Within DFT-LDA, a freestanding sheet of SbScSeTe₂ (remark: doubtful) is found to have an ionization potential of 6.03 eV.
Within PBE+D3, a freestanding sheet of Br₅ClGeHg (remark: doubtful) is found to have an ionization potential of 6.82 eV.